First-principles data

With r2SCAN on r2SCAN+rVV10 geometries, we obtain for the reaction Hf-O + H2S → Hf-SH + H-O of one molecule with one Hf-O bond in vitreous HfO₂ (at one 2.48 Å bond picked as typical, with the attacked Hf bonded to 7 O, and the leaving O to 3 Hf at angles of 96° and 138° to the bond) (remark: the same calculation in r2SCAN+rVV10 missed its lab check on reaction energies; a learned potential made the glass; other bonds change too; the search is unsure in glasses with a metal; the molecule falls apart with no barrier; the attacked bond doesn't fully break; includes a lasting rearrangement of the glass) an energy of the product minus that of the free molecule plus the empty glass of 2.67 eV.

Calculations on the reaction Mo((CH3)3CN)Cl2* → Mo((CH3)3CN)Cl* + Cl* on Mo(110) with optB88-vdW//rev-vdW-DF2 (remark: this method puts whole depositions too far uphill; a bond is so stretched that an adsorbate may be little more than its pieces) yield a Δ_rE for separately adsorbed species of -0.73 eV.

With HSE06 ΔSCF on r2SCAN+rVV10 geometries, we obtain for a surface Zn atom (bonded to 3 O, and to S of the adsorbate; 1.3 Å below the adsorbate-free surface's top heavy atom) beside intact adsorbed EtSH on hydroxylated (0001) surface of wurtzite ZnO with 5.6 bridging OH groups per nm² (coverage 0.92 per nm²) (remark: its lab check passed, but had no case like this; the slab has an unscreened polarization field; the slab's own field lowers the top's lines by roughly 0.2 eV against the substrate's; at best metastable, as a reacted form is lower; a bond of the surface opens) an E_B(Zn 2p3/2) − E_B(substrate Zn 2p3/2) of 0.46 eV.

Calculations on gaseous Si(nPr)F2 (name: difluoro(propyl)silicon) with G0W0@ωB97X-D3(BJ)//ωB97X-D3(BJ) (remark: not checked against measurements) yield a binding energy of occupied level 1, counted from the highest, with levels of like energy grouped of 8.9 eV, a binding energy of occupied level 2, counted from the highest, with levels of like energy grouped of 11.9 eV, a binding energy of occupied level 3, counted from the highest, with levels of like energy grouped of 12.4 eV, a binding energy of occupied level 4, counted from the highest, with levels of like energy grouped of 12.8 eV, a binding energy of occupied level 5, counted from the highest, with levels of like energy grouped of 13.6 eV and a binding energy of occupied level 6, counted from the highest, with levels of like energy grouped of 14.6 eV.

With transition-state theory on rev-vdW-DF2 with r2SCAN+rVV10's prefactor, we obtain for a single Y adatom on bare TiN(100) (remark: the same calculation in r2SCAN+rVV10 missed its lab check on barriers; the program warned about an electronic state; only a scale, as the barrier is under 3 kT) a hopping rate per path in the easiest direction at 100 °C of 9e+10 s⁻¹, a hopping rate per path in the easiest direction at 250 °C of 1.9e+11 s⁻¹ and a hopping rate per path in the easiest direction at 400 °C of 2.9e+11 s⁻¹.

With r²SCAN, we obtain for C on P's site next to P on In's site in zinc-blende InP (space group F-43m) (charge -1, C3v symmetry, atom: the defect's P, with 1 C and 3 P as neighbours) a highest local vibrational mode (LVM) frequency with only this atom allowed to move of 386 cm⁻¹, a second-highest vibrational wavenumber from the single-atom partial Hessian (all other atoms frozen) of 264 cm⁻¹ and a lowest vibrational wavenumber from the single-atom partial Hessian (all other atoms frozen) of 264 cm⁻¹.

With HSE06 on r2SCAN geometries, we obtain for an O atom (neighbours Ga at 1.89 Å (which has 4 O), Ga at 1.93 Å (4 O), Ga at 1.94 Å (4 O); 2.34 Å from the defect) at an O vacancy (charge 0; the missing O was bonded to 2 In and 2 Ga; nearest metals In at 2.0 Å, Ga at 2.0 Å, Ga at 2.4 Å, In at 2.9 Å and In at 3.4 Å) in amorphous In-Ga oxide (In:Ga = 1:1) (remark: such values missed their lab check; a learned potential made the glass) a ¹⁷O quadrupolar coupling constant C_Q of 6.90 MHz and an asymmetry η_Q of the quadrupole coupling tensor of 0.28.

With r2SCAN-D4/SMD//B3LYP-D4, we obtain for H₃O⁺-assisted cleavage of the Ge–O bond by HF in water for the Ge(SiH₃)₃-OH cluster model of SiGe (3 further explicit waters, etchant at 1 mol/L, its parts already together, associative path) (remark: this method missed its lab check; no saddle was found, so a constrained structure stands in for it) an activation free energy ΔG‡ from the isolated reactants to TS1 at 25 °C (H transfer with formation of the Ge-F bond) of 39.6 kJ mol⁻¹.

With ωB97M-V//ωB97X-D3(BJ), we obtain for the product complex of the gas-phase ligand exchange W((CH3)3CN)2(N(CH3)2)2 + BH3 → WH((CH3)3CN)2(N(CH3)2) + BH2N(CH3)2 (singlet) (remark: not checked against measurements) an enthalpy change from the free reactants at 298 K of -210.9 kJ mol⁻¹.

With rev-vdW-DF2, we obtain for the band of the Hf-O stretch of OH bonded to Hf (mixed with the bend of OH bonded to Hf; the 2nd highest in wavenumber of 3 such; one mode per cell) at the reacting site before the step Hf-O-H* + GaMe3 → Hf-O-GaMe2* + CH4 (earlier: HfCl4 binds at O-H and loses Cl as HCl, then H2O replaces the grafted group's Cl with OH, releasing HCl (three times)) on hydroxylated α-cristobalite SiO₂(101) (single silanols, 4.9 OH/nm²) (1.6 nm² cell) (remark: not checked against measurements; less sure, as it couples to atoms that were held) an absolute IR intensity A per cell (E-field perpendicular to the surface) of 1.1 km/mol.

With ωB97M-V/SMD//B3LYP-D4, we obtain for the first transition state in the aqueous cleavage of the Hf-O bond of Hf(OSiH3)2(OH)-OSiH3 (a cluster model of a silicate of Hf) by H3PO4 (3 further explicit waters, etchant at 1 mol/L, a path on which the metal first binds the new group; at this point: Hf-O forms) a Wiberg bond index of the Hf–O bond to the leaving group of 0.84, an intrinsic atomic orbital partial charge on the central hafnium atom of 1.74 e, an IAO atomic charge on the departing O atom of -0.91 e and a Wiberg bond order (WBO) of the forming hafnium–oxygen bond of 0.11.

With LAK with a full core hole on r2SCAN geometries, we obtain for an O atom (of a hydroxyl; neighbours Ga at 1.91 Å (which has 4 O), Zn at 2.19 Å (4 O), In at 2.37 Å (6 O); H at 0.989 Å; 0.99 Å from the defect) at interstitial H (charge +1; as a hydroxyl; nearest metals Ga at 2.3 Å, Zn at 2.3 Å, Ga at 2.4 Å, Ga at 2.5 Å and In at 2.8 Å) in amorphous In-Ga-Zn oxide (In:Ga:Zn = 1:4:1) (remark: such values missed their lab check; a learned potential made the glass) a change in oxygen K-edge X-ray absorption onset energy from that of the same atom without the defect of 2.11 eV and a centre-of-gravity shift of the O K-edge absorption spectrum with respect to the same atom in the defect-free cell of 1.04 eV.

Calculations on a B-for-C substitution neighboring a Cl-for-C substitution (B_C–Cl_C) in 4H-CSi (4H polytype, charge +1, spin 1/2, on the hexagonal site of C and the quasi-cubic site of C, about Cs symmetry, nucleus: Si with 4 C at 1.88 to 1.91 Å and 1 Si at 2.61 Å, 2.61 Å from the atom with the most spin) with PBEsol on HSE06 geometries (remark: rough, as it's sensitive to the k-mesh; the isotropic part lacks core polarization) yield a ²⁹Si isotropic hf coupling (A_xx + A_yy + A_zz)/3 of -14.2 MHz and a b(²⁹Si) (A∥ = a + 2b) of -1.25 MHz.

With RPBE//r2SCAN+rVV10, we obtain for the reaction Hf(HCOO)3* + F* → Hf vacancy + HfF(HCOO)3(g) at a top Hf atom (originally bonded to 6 F; already out on the surface, 6.3 Å from its lattice site) on fluorinated monoclinic HfO₂(1̄11) surface at a F coverage of 18.3 nm⁻² (in a rebuilt form of the surface, 1.31 nm² cell) (remark: not checked against measurements; includes a rearrangement of the surface; the surface has many rebuilt forms, and lower ones may exist; the surface is metastable, as it has a lower form) an energy cost of releasing the etch product from the surface into the gas phase of -0.17 eV.

With PBE0-D3(BJ)/SMD//B3LYP-D4, we obtain for Si–Si bond scission by OH⁻ in water for the silicon model cluster SiH₂(SiH₃)–SiH₃ (6 further explicit waters, etchant at 1 mol/L, associative path) (remark: this method missed its lab check; the change with temperature is unreliable) a common logarithm of the transition-state theory (TST) rate per bond per second in 1 molar etchant at 80 °C of 2.7.

Calculations on a C-for-O substitution neighboring a Si-for-Al substitution (C_O–Si_Al) in α-Al₂O₃ (space group No. 167) (charge +1, spin 1, about C1 symmetry, nucleus: Si with 5 O at 1.78 to 1.92 Å and 1 C at 1.83 Å, part of the defect, 1.83 Å from the atom with the most spin) with r2SCAN on HSE06 geometries yield a net spin within the atom's Voronoi cell of 0.000 electrons.

Calculations on a shorted capacitor of wurtzite AlN (0001) on Pt(111) and under Ti-ended TiN(111) (8 cation planes thick, fcc Pt and rock-salt TiN strained to fit the film, abrupt single-domain model, at the top electrode) with r2SCAN+rVV10 (remark: this method missed its lab check; an electrode reconstructed; includes any change in the interface's bonding) yield a change in electron barrier height on polarisation reversal (pointing away from the electrode minus towards it) of -0.43 eV and an effective screening length λ of -0.014 Å.

With rev-vdW-DF2, we obtain for *Al(CH₂CHCH₂)(CH₃) → *Al(CH₂CHCH₂) + *CH₃ on the Al-terminated (100) facet of NiAl an aluminum-carbon distance in the activated complex (bond being broken) of 3.49 Å, an imaginary frequency of the transition state (magnitude, rigid slab) of 54 cm⁻¹, a q_Bader(ads) at the TS of -2.01 e and a ZPE difference between transition state and initial state of -0.03 eV.

With r²SCAN, we obtain for an O atom (bonded to 2 In and 1 Ga; 3.91 Å from the defect) at an O vacancy with one H 3.9 Å away (charge -1; as H on metal; the missing O was bonded to 2 In and 1 Zn; the metals nearest to the vacant site are Ga at 1.1 Å, Zn at 1.8 Å, Zn at 2.0 Å, In at 3.3 Å and Zn at 3.4 Å) in a-InGaZnO (In:Ga:Zn = 3:1:1) (remark: such values missed their lab check; a learned potential made the glass; it may ionize in a larger cell; metals trap two of the electrons, and in HSE06 such forms are almost never as stable as charge +1) a ¹⁷O quadrupolar coupling constant C_Q of 5.46 MHz and an asymmetry η_Q of the quadrupole coupling tensor of 0.12.

With HSE06 on r2SCAN geometries, we obtain for InAlP₂ (space group P-4m2) with 12.5% of the In atoms replaced by Ge (1.4×10²¹ cm⁻³) (ordered alloy, periodic array of neutral dopants, at the undoped r2SCAN lattice, no spin-orbit coupling) (remark: not checked against measurements; a negative gap means that bands overlap) a theoretical HOMO–LUMO gap of the doped supercell over the sampled k-points of -0.012 eV.

Calculations on a Zn atom (bonded to 4 O; 2.46 Å from the defect) at interstitial H (charge -1; as H on metal; nearest metals Zn at 1.7 Å, In at 2.0 Å, Zn at 2.5 Å, Zn at 3.2 Å and In at 3.3 Å) in amorphous indium-zinc oxide (5:1 In:Zn) with r²SCAN (remark: such values missed their lab check; a learned potential made the glass; usually not the lowest form at this charge) yield a ⁶⁷Zn NQCC (C_Q) of -18.1 MHz and an asymmetry η_Q of the quadrupole coupling tensor of 0.50.

Calculations on the [001]-oriented step edge on the (110) face of Rh (space group No. 225) (unreconstructed, one layer high, from the vicinal (430) surface with terraces 9.3 Å wide, for the Rh atom with 6 neighbours within 3.20 Å) with GGA-PBEsol yield a displacement Δz from the ideal bulk site along the outward normal of the vicinal surface of -0.15 Å, an average relative bond-length change Δd/d_bulk of -2.6 % and an ε_d − E_F (occupied states only) of -2.18 eV.

Calculations on CH₂CNH on the Co/Si-terminated (110) surface of CoSi₂ with r2SCAN+rVV10//rev-vdW-DF2 (remark: the same calculation in rev-vdW-DF2 missed its lab check) yield a binding energy to the surface (negative if bound) of -2.68 eV and a formation energy relative to CH₄(g), NH₃(g) and H₂(g) of 2.09 eV.

Calculations on C on O's site with added F near the interface of amorphous Al2O3 on amorphous InGaZnO4 (6.3 Å into the amorphous InGaZnO4 from interface 2) with HISS (remark: one site in one model; one charge is only metastable; the glass itself may hold the carrier; includes a wider rearrangement of the stack; its depth differs with its charge; the same calculation in HSE06 missed its lab check) yield a (+5/+4) charge transition level above the VBM of amorphous InGaZnO₄ of 3.61 eV.